Calculations on a-(Ta2O5)0.379(BaO)0.262(GeO2)0.207(SiO2)0.152 with r²SCAN+rVV10 (remark: a learned potential made the glass) yield a density of 6.088 g/cm³, a Young's modulus of 67.015 GPa, a mean coordination of the cations of 5.665, a mean bond length of 2.135 Å and a formation energy of -2.910 eV/atom. Calculations on a-(Al2O3)0.418(ZrO2)0.582 with r²SCAN+rVV10 (remark: a learned potential made the glass) yield a density of 4.31 g/cm³. With r²SCAN+rVV10, we obtain for a-Ge13As35Se52 (remark: a learned potential made the glass) a density of 4.34 g/cm³. Calculations on amorphous Hf74Zr21Ti5 oxide with r²SCAN+rVV10 (remark: a learned potential made the glass) yield a density of 8.473 g/cm³, a Young's modulus of 150.167 GPa, a mean coordination of the cations of 6.465, a mean bond length of 2.106 Å and a formation energy of -3.701 eV/atom.